DFT results

HCl-covered Si(111)-(2×2) adatom–rest-atom reconstruction (2.0 HCl per nm², starting from the bare surface), A = 1.53 nm² per surface cell
functional: r2SCAN+rVV10
remark: a rebuilt layer, which a real surface needn't reach; from a provisional projection
mean H-Si ICOHP (added H bonded to 1 Si): -5.96 eV
mean H-Si bond order ICOBI (added H bonded to 1 Si): 0.94